Simulation summary

Task: estimate the DFT-r2SCAN result for a F_i center in α-gallium oxide [R-3c, #167].
Answer: distance from the F atom to its nearest neighbour, Ga (charge +3) 1.89 Å, distance from the F atom to its nearest neighbour, Ga (charge +1) 1.91 Å and distance from the F atom to its nearest neighbour, Ga (charge -1) 1.89 Å